Calculated properties

| formula | system | theory | remark | smallest-magnitude principal value of the ¹⁷O hyperfine tensor [MHz] | ¹⁷O HFC principal value A_ii (second largest in magnitude) [MHz] | largest-magnitude principal value of the ¹⁷O hyperfine tensor [MHz] | core-polarisation term of the isotropic ¹⁷O HFCC [MHz] |
|---|---|---|---|---|---|---|---|
| monoclinic HfO2 | Ba–W complex (Ba_Hf–W_Hf), charge -1, spin 1/2, about C1 symmetry, nucleus: O with 1 W at 1.92 Å and 2 Hf at 2.09 to 2.19 Å, 1.92 Å from the atom with the most spin | HSE06 | - | 5.77 | 6.46 | -22.4 | 5.29 |
| corundum (Al2O3) | Zr–H complex (Zr_Al–H_i), charge +1, spin 1/2, about C1 symmetry, nucleus: O with 4 Al at 1.88 to 1.99 Å and 1 H at 2.15 Å, 2.15 Å from the atom with the most spin | HSE06 | this charge is never the stable one | -10.9 | -11.0 | -28.7 | 4.37 |